Calculated properties

| Compound | Case | Method | Remark | O K-edge absorption onset shift relative to the same atom without the defect [eV] | O K-edge absorption centroid shift relative to the same atom without the defect [eV] |
|---|---|---|---|---|---|
| amorphous InGaZnO4 (cooled at 3 K/ps) | O atom (of a hydroxyl; neighbours Ga at 1.84 Å (which has 4 O), In at 2.12 Å (5 O); H at 1.004 Å; 1.0 Å from the defect) at interstitial H (charge +1; as a hydroxyl; nearest metals Ga at 2.4 Å, In at 2.6 Å, Zn at 2.7 Å, Zn at 2.7 Å and Ga at 2.9 Å) | r²SCAN with half a core hole | such values missed their lab check; a learned potential made the glass | 2.69 | 1.86 |